{"formula": "Pb3S2Se(100) surface", "sg": "Imm2", "case": "8.6 Å film", "xc": "HSE06@PBE", "calculated smallest direct gap [eV]": 1.831}
{"formula": "GaAlN2(11-20) surface", "sg": "P3m1", "case": "4.8 Å film", "xc": "HSE06@PBE", "calculated smallest direct gap [eV]": 2.698}
{"formula": "YNi2Si2", "sg": "I4/mmm", "case": "(100) surface, 5.9 Å film", "xc": "PBEsol", "work function [eV]": 4.25}
{"formula": "Ge4O2SeTe", "sg": "Pm", "xc": "r2SCAN+rVV10", "density of states within about 0.4 eV of the Fermi level [states/eV per atom]": 0.042}
{"formula": "corundum-type Ti2O3", "sg": "R-3c", "case": "(0001) surface, 4.6 Å film", "xc": "RPBE", "surface energy [J/m²]": 0.90}
{"formula": "cesium nickel trichloride (CsNiCl3)", "sg": "P6_3/mmc", "case": "Cu dopant on a Ni site, 25% Cu", "xc": "HSE06", "calculated gap between filled and empty levels [eV]": 2.502, "net spin moment of the cell [μB]": 7, "largest spin moment on one atom [μB]": 1.663}
{"formula": "In8Se7S", "sg": "Pm", "xc": "PBE+D3(BJ)", "bulk modulus [GPa]": 27}
{"formula": "In2PSb", "case": "thin (11-20)-oriented layer, about 8 Å thick (on the ordered crystal's own axes), with N for the outermost P", "xc": "HSE03", "remark": "doubtful: the step to a band edge, which was taken from another method's bands, may not hold here", "calculated band gap [eV]": 0.00}
{"formula": "Pt2Rh", "sg": "P-3m1", "xc": "WC", "calculated band gap [eV]": 0.00}
{"formula": "In4Te2SeS", "case": "two-dimensional crystal", "xc": "PBE0@PBE", "remark": "doubtful", "ionization potential [eV]": 6.41}
{"formula": "PbSbO2Cl", "sg": "Cmcm", "case": "(100) surface, 11.4 Å film", "xc": "r2SCAN+rVV10", "remark": "doubtful: it includes the strain energy of another functional's geometry", "surface energy [J/m²]": 0.68}
{"formula": "Cu3TaTeSe3", "sg": "R3m", "xc": "PET-OMat-S+D3(BJ) (machine-learned potential)", "shear modulus (Hill average) [GPa]": 23.68, "Young's modulus (Hill average) [GPa]": 58.71, "highest zone-centre vibration of the computed cell [cm⁻¹]": 269.8, "energy of mixing from Cu3TaTe4 and Cu3TaSe4 in the P-43m structure [meV/atom]": -2.072}
{"formula": "SnPbSe2", "sg": "P4/mmm", "case": "neutral Se-site vacancy (next to 2 Pb and 4 Sn), 32-atom cell", "xc": "PBEsol", "calculated gap between filled and empty levels [eV]": 0.000}
{"formula": "InAlO3", "sg": "Cc", "case": "(010) surface, 12.3 Å film", "xc": "PBE+D3", "remark": "doubtful: it includes the strain energy of another functional's geometry", "surface energy [J/m²]": 1.35}
{"formula": "VCoSi", "sg": "F-43m", "case": "Ge dopant on a Si site, 1 in 8", "xc": "PET-OMat-S (machine-learned potential)", "substitution energy [eV]": 0.49}
{"formula": "In5GaSe6", "sg": "Cm", "xc": "r2SCAN+D3(BJ)", "hole mass (harmonic mean over directions) [m_e]": 0.239}